Computed values

[r²SCAN] TlAuI2 (C2/m): reciprocal of the direction-averaged inverse hole effective mass = 0.631 m₀
[vdW-DF3-opt2] KLiMgTe2 (P3m1, trigonal): reciprocal of the direction-averaged inverse hole effective mass = 0.635 m₀, Hill shear modulus = 14.62 GPa, polycrystalline Young's modulus (Hill) = 36.53 GPa, single-crystal elastic constant C11 = 47.33 GPa, single-crystal elastic constant C12 = 17.52 GPa
[r²SCAN] YSc2GaN4 (Pmm2, orthorhombic): reciprocal of the direction-averaged inverse hole effective mass = 1.500 m₀
[HSE06+D3(BJ)] K2ThI6 (P-31m, trigonal): reciprocal of the direction-averaged inverse hole effective mass = 0.819 m₀, Hill shear modulus = 3.68 GPa, polycrystalline Young's modulus (Hill) = 9.83 GPa, single-crystal elastic constant C11 = 16.68 GPa, single-crystal elastic constant C12 = 7.73 GPa, single-crystal elastic constant C13 = 5.74 GPa
[r2SCAN+D3(BJ)-ATM] Sc2Se3 (P21/m, monoclinic): reciprocal of the direction-averaged inverse hole effective mass = 0.498 m₀
[r²SCAN] CaHfSiO5 (C2/c, monoclinic) (remark: doubtful): reciprocal of the direction-averaged inverse hole effective mass = 1.298 m₀
[r²SCAN] CsRbSn2O3 (R-3m): reciprocal of the direction-averaged inverse hole effective mass = 0.267 m₀
[HLE16] Ag3AuTe2 (R32, rhombohedral) (remark: doubtful): reciprocal of the direction-averaged inverse hole effective mass = 1.101 m₀
[MGGAC] BaBeGeO4 (Cm, monoclinic) (remark: doubtful): reciprocal of the direction-averaged inverse hole effective mass = 2.179 m₀
[GGA-PBEsol] Al2Si2O7 (C2/m): reciprocal of the direction-averaged inverse hole effective mass = 1.973 m₀, Hill shear modulus = 79.69 GPa, polycrystalline Young's modulus (Hill) = 211.0 GPa, Poisson's ratio (Hill) = 0.324, isotropic aggregate VP = 9.449 km/s
[optB88-vdW] Tl3PS3 (R3m, rhombohedral): reciprocal of the direction-averaged inverse hole effective mass = 0.667 m₀
[r²SCAN] Mg2Nb2S7 (C2/m): reciprocal of the direction-averaged inverse hole effective mass = 0.859 m₀
[SCAN] Al2Ga2P2AsSb (Pmm2, orthorhombic) (remark: doubtful): reciprocal of the direction-averaged inverse hole effective mass = 0.332 m₀
[HSE] SrNiSO6 (P312, trigonal) (remark: doubtful): reciprocal of the direction-averaged inverse hole effective mass = 2.816 m₀
[r2SCAN+D3(BJ)] Na2CdHfSe2Te2 (Fmm2, orthorhombic) (remark: doubtful): reciprocal of the direction-averaged inverse hole effective mass = 0.916 m₀
[r²SCAN] ordered Sn0.5Ge0.5S2 (P-42c, tetragonal): reciprocal of the direction-averaged inverse hole effective mass = 2.861 m₀